| Compound | System | Theory | Result |
|---|---|---|---|
| OH-terminated α-cristobalite SiO$_{2}$(101) bearing 4.9 single Si–OH groups per square nanometer | N atom (in a molecule with no bond to the surface; bonded to 2 C and Si; one of 2 alike) of intact adsorbed SiH(NMe2)3, adsorbed at a surface density of 0.61 × 10¹⁴ per cm² | r²SCAN on r²SCAN+rVV10 geometries | Bader charge of N (ground state) -1.57 e; Bader charge of N (with the core hole, counting its charge) -1.34 e; adsorbate's gain of Bader electrons with the core hole (which overstates the charge transfer) 0.06; range of the initial-state N 1s shifts over the like atoms (highest less lowest) 0.07 eV |
| wurtzite AlN | Si-N pair (Si$_\text{Al}$–N$_\text{i}$), net charge 0 e | r2SCAN meta-GGA | Bader charge of N (one atom 0.8 Å from the defect's centre) -1.64 e; Bader charge of N (one atom 1.9 Å from the defect's centre) -2.35 e; Bader charge of N (one atom 2.1 Å from the defect's centre) -1.58 e; Bader charge of N (mean over 2 atoms 2.2 Å from the defect's centre) -2.39 e; Bader charge of Al (one atom 2.4 Å from the defect's centre) 2.42 e; Bader charge of Al (one atom 2.7 Å from the defect's centre) 2.42 e |
| β-Si$_{3}$N$_{4}$ | O-P pair (O$_\text{N}$–P$_\text{Si}$), 0 charge state, on the 3-fold coordinated N site (N–Si = 1.73 Å) | r2SCAN meta-GGA | Bader charge of N (one atom 1.7 Å from the defect's centre) -2.23 e; Bader charge of N (mean over 2 atoms 1.8 Å from the defect's centre) -2.19 e; Bader charge of Si (mean over 3 atoms 2.8 Å from the defect's centre) 3.09 e; Bader charge of Si (one atom 2.9 Å from the defect's centre) 3.12 e; Bader charge of N (one atom 3.1 Å from the defect's centre) -2.31 e; Bader charge of Si (mean over 2 atoms 3.3 Å from the defect's centre) 3.08 e |